| Formula | Case | Functional | Remark | Result |
|---|---|---|---|---|
| P on Si's site with added H near the interface of nitrided SiO2 on the polar faces of 4H-SiC | d = 3.3 Å into 4H-SiC, interface 1, 4H-SiC (0001) (Si face)/nitrided SiO2 | HISS | one site in one model; the passivant doesn't stay bonded at the defect; not checked against measurements | energy released on binding a free H atom, with the defect in charge state 0 both before and after 2.35 eV; energy released on binding a free H atom with the Fermi level at the bottom of the 4H-SiC conduction band 2.06 eV |
| N substituting for O, with H added, near the a-SiO2/a-InGaZnO4 interface | 3.0 Å deep in a-InGaZnO4, measured from interface 1 | r2SCAN | one site in one model; includes a wider rearrangement of the stack; an unsure charge correction; its depth differs with its charge; not checked against measurements | energy released on binding a free H atom, with the defect in charge state +4 both before and after 3.37 eV |
| O vacancy with added H near the HfO2/Si(001) interface | in amorphous HfO2, 2.7 Å from interface 1, where the upper (001) face of Si meets HfO2 | HSE06 | one site in one model; a nearby site is lower; a lower state of another sort isn't counted; a lower structure may be missing; not checked against measurements | BE relative to gas-phase atomic H (EF = (EC + EV)/2 of Si, positive = favorable binding) 2.53 eV; energy required to remove H as a free atom with EF at the bottom of the Si conduction band 3.10 eV |
| V_O–H complex near the a-HfO2/a-InGaZnO4 interface | 1.1 Å deep in a-HfO2, measured from interface 1 | HISS | one site in one model; the defect moves or rebonds away from this site; a lower state of another sort isn't counted; a lower structure may be missing; the passivant doesn't stay bonded at the defect; its depth differs with its charge; not checked against measurements | energy released on binding a free H atom, with the defect in charge state +2 both before and after -0.63 eV |
| V_O–H complex near the a-La2O3/a-SiO2 interface | 3.1 Å deep in a-La2O3, measured from interface 1 | HSE06 | one site in one model; a lower electronic state wasn't relaxed; not checked against measurements | energy released on binding a free H atom, with the defect in charge state -1 both before and after 3.43 eV; hydrogen binding energy (positive when bound, relative to the free atom) for EF at the bottom of the conduction band of amorphous La2O3 3.43 eV |
| O vacancy plus H close to the interface between Al2O3 and the (0001) face of GaN | 1.1 Å into amorphous Al2O3 from interface 1 (Ga face, (0001), of GaN) | r2SCAN | one site in one model; not checked against measurements | energy released on binding a free H atom, with the defect in charge state 0 both before and after 2.20 eV |
| a Ga dangling bond (backed by three N) with added H near the interface of Si3N4 on the polar faces of Al0.25Ga0.75N | 0.6 Å into the Al0.25Ga0.75N from interface 1, the metal face, (0001), of Al0.25Ga0.75N against Si3N4 | r2SCAN | one site in one model; a lower structure may be missing; not checked against measurements | hydrogen binding energy referenced to the isolated atom (Fermi energy at the center of the Al0.25Ga0.75N bandgap, positive if favorable) 2.80 eV |
| near-interface V_O–H complex for SiO2 on Si0.75Ge0.25(001) pseudomorphically strained to Si | 1.8 Å deep in a-SiO2, measured from interface 1 | HISS | one site in one model; not checked against measurements | E_bind(H) (relative to the isolated atom, εF at the VBM of Si0.75Ge0.25, positive if exothermic) 2.31 eV |